Calculated properties

## indium zinc oxide (amorphous, 2 In per 1 Zn), O atom (bonded to 2 In and 2 Zn at 2.05 to 2.15 Å), non-defective cell, melt-quench realization 4
r2SCAN with semicore states results
remark: such values missed their lab check; a learned potential made the glass
oxygen-17 quadrupolar coupling C_Q: -1.79 MHz

## α-cristobalite SiO2(101) slab terminated by 4.9 single Si–OH groups per nm² of surface, etch step (*CH2)2(*O)SiF + HF(g) + NH3(g) → (*CH2)2SiF2 + *OH + NH3(g) (HF breaking the Si-O back bond, with NH3 as the proton's relay; CH2 in place of two of the site's O neighbours), cell area 1.63 nm²
transition-state theory on HSE06-D3(BJ)//r2SCAN+rVV10 results
remark: r2SCAN+rVV10 missed its lab check on barriers
log base 10 of the per-second reaction rate constant of the adsorbed species at 25 °C: -19.2
log base 10 of the per-second reaction rate constant of the adsorbed species at 250 °C: -6.5
log base 10 of the per-second reaction rate constant of the adsorbed species at 600 °C: 0.2

## 1T-HfS2 (P-3m1), interstitial Ru
r2SCAN+rVV10 with HSE06 band edges results
remark: a lower state may be missing; less sure for a partly filled d or f shell; a charge may not be stable
(2+/+) level relative to the valence band maximum: 1.47 eV
(2+/+) level's depth below the conduction band minimum: 0.38 eV
(+/0) level relative to the valence band maximum: 1.56 eV
(+/0) level's depth below the conduction band minimum: 0.30 eV
(0/−) level relative to the valence band maximum: 1.57 eV
(0/−) level's depth below the conduction band minimum: 0.28 eV

## monoclinic zirconia, Tc on the Zr site, charge -1, spin 1, about C1 symmetry, nucleus: Zr with 7 O at 2.05 to 2.27 Å, 3.18 Å from the atom with the most spin
r2SCAN on HSE06 geometries results
remark: hardly checked against measurements for such a metal; the isotropic part lacks core polarization; in a test radical the isotropic part was over 25% off the all-electron value
⁹¹Zr dipolar hyperfine term T (A∥ = a_iso + 2T): -0.42 MHz

## germanium (Ge) (Fd-3m, #227), As_Ge at a Lomer edge dislocation, Burgers vector 1/2⟨110⟩, line along ⟨110⟩, glide plane (001), core structure: 5/7 ring, one defect per 16.1 Å of line
HSE06 on r2SCAN geometries results
remark: the same calculation in r2SCAN missed its lab check in Si; an electronic state is unsure; the crystal between the cell's cores is strongly sheared
segregation energy to the dislocation with EF at VBM + 0.05 eV, sign chosen so that positive means attraction: 0.47 eV
segregation energy to the dislocation with EF at VBM + 0.14 eV, sign chosen so that positive means attraction: 0.47 eV

## interstitial hydrogen just below the aluminum-terminated (001) surface of θ-phase CuAl2, 1.4 H nm⁻², minimum-energy site for 2.15 Å ≤ depth ≤ 5 Å
RPBE on rescaled rev-vdW-DF2 geometries results
remark: the same calculation in rev-vdW-DF2 missed its lab check on pure metals
reaction energy ΔE for 1/2 H2(g) → absorbed H (ΔE < 0 exothermic): 0.56 eV
energy difference ΔE with respect to H at the surface adsorption site: 0.52 eV

## tetragonal strontium titanate, Os on the Ti site, charge -1, spin 1/2, about C4h symmetry, nucleus: O with 2 Ti at 1.93 to 1.99 Å and 2 Sr at 2.68 to 2.69 Å, 4.46 Å from the atom with the most spin, mean of 4 alike
r2SCAN on HSE06 geometries results
remark: some of the distortion may be the host's own; in a test radical the isotropic part was over 25% off the all-electron value
a_iso(¹⁷O): -0.82 MHz
¹⁷O dipolar hyperfine coupling T (A∥ = a_iso + 2T): -0.72 MHz

## dissociation of adsorbed Al(CH3CH(CH2)CH3)F into adsorbed AlF and CH3CH(CH2)CH3 on Al-terminated Ni2Al3(10-11)
rev-vdW-DF2 results
remark: this method puts whole depositions too far uphill
ΔrE for separately adsorbed species: -0.32 eV

## In-Ga-Zn oxide (amorphous, 3:1:2 metal atomic ratio), O atom (bonded to 3 In and 1 Zn; 2.94 Å from the defect) at an O vacancy holding one H (charge -1; as H on metal; the missing O was bonded to 1 In and 3 Zn; nearest metals Zn at 1.7 Å, Zn at 1.9 Å, In at 2.0 Å, Zn at 2.1 Å and Zn at 3.3 Å)
r2SCAN meta-GGA results
remark: such values missed their lab check; a learned potential made the glass; it may ionize in a larger cell; metals trap two of the electrons, and in HSE06 such forms are almost never as stable as charge +1
oxygen-17 quadrupolar coupling C_Q: 2.51 MHz
EFG tensor asymmetry: 0.40

## GaN(0001), with three Cl for every four top Ga atoms, one impact of a neutral 35 eV Ar atom, incident along the normal, aimed at a point 0.1 Å from the highest atom, which is Cl, on a line that passes 0.13 Å from Cl 2.1 Å above the top and 0.40 Å from Ga at the top, slab at 0 K
r2SCAN molecular dynamics results
remark: not checked against measurements; one trajectory, not a mean
KE of reflected Ar: 2.35 eV
E_f/Ei of the scattered Ar: 6.7 %
exit angle of the scattered Ar from the surface normal: 34 °
scattering angle of reflected Ar relative to the incident direction: 146 °

## pristine p(2×2)-reconstructed Si(100) with buckled dimers, C atom (in C5H5Mg; bonded to H, 2 C and Mg; one of 5 alike) of the adsorbed product of the step MgCp2 → Mg(C5H5)* + C5H5*, surface concentration Γ = 0.85 nm⁻²
r2SCAN ΔSCF on r2SCAN+rVV10 geometries results
remark: not checked against measurements; the product may have lower forms
C 1s binding energy shift relative to C bonded to H, 2 C and Mg in gas-phase MgCp2: -0.85 eV
ΔEi of the C 1s level w.r.t. C bonded to H, 2 C and Mg in gaseous MgCp2: 0.55 eV
screening contribution to the C 1s CLS with respect to C bonded to H, 2 C and Mg in MgCp2(g): -1.40 eV

## hydrogen interstitial (H_i) in amorphous In-Sn oxide with In:Sn = 5:1, sample-averaged
r2SCAN + transition-state theory results
remark: a learned potential made the glass; the activation energy is too high, to judge by measurements on In-Ga-Zn oxides
log10(D [cm²/s]) (q = +1, T = 100 °C): -19.3
log10(D [cm²/s]) (q = +1, T = 200 °C): -15.6
log10(D [cm²/s]) (q = +1, T = 300 °C): -13.1
log10(D [cm²/s]) (q = +1, T = 400 °C): -11.4

## hafnium oxide (HfO2) (Pca21, #29), Ta on the Hf site next to Zr on the Hf site, charge 0, spin 1/2, about C1 symmetry, nucleus: Ta with 7 O at 2.02 to 2.26 Å, part of the defect and with the most spin
DD-PBE0 on HSE06 geometries results
remark: transition-metal guests' couplings missed their lab check; much of the isotropic part may be the PAW potential's error; the PAW potential made test molecules' isotropic parts too large; the electron may be partly the host's own; the orbital term is left out, and may be large; the isotropic part lacks core polarization
A_iso(¹⁸¹Ta): -544 MHz

## a-InGaZnO4 (cooling rate 3 K/ps), Zn atom (bonded to 4 O and 1 H; to 4 O without the defect; 2.18 Å from the defect) at an O vacancy with one H 3.7 Å away (charge -1; as H on metal; the missing O was bonded to 1 In, 1 Ga and 2 Zn; the metals nearest to the vacant site are Ga at 1.2 Å, Ga at 1.7 Å, Ga at 2.8 Å, Zn at 3.0 Å and In at 3.3 Å)
LAK on r2SCAN geometries results
remark: such values missed their lab check; a learned potential made the glass; it may ionize in a larger cell; metals trap two of the electrons, and in HSE06 such forms are almost never as stable as charge +1
⁶⁷Zn quadrupole coupling constant (C_Q): -36.3 MHz

## CO adsorbed on Al-terminated RuAl(100) precovered with 11.2 CO per nm², supercell area of 1.07 nm²
rev-vdW-DF2 results
remark: this method missed its lab check on clean surfaces
ΔE_ads (negative for stable adsorption): -0.07 eV

## tetragonal (P42/nmc) ZrO2 with Al on 12.5% of the cation sites and compensating vacancies on 3.12% of the O sites, clamped to the polar phase's (001) plane at -2% biaxial strain, in its own lowest orientation, one quasi-random Zr28Al4O62 cell
DFT (PBEsol) results
remark: the same calculation in r2SCAN+rVV10 missed its lab check; the tetragonal cell is distorted, and is tetragonal only on average
mean static dielectric constant at fixed strain: 27.3
out-of-plane static permittivity at fixed strain, fourfold axis in plane: 30.4
smallest eigenvalue of the static εr tensor at zero strain change: 24.2
middle principal static relative permittivity at fixed strain: 27.1
largest eigenvalue of the static dielectric tensor at fixed strain: 30.5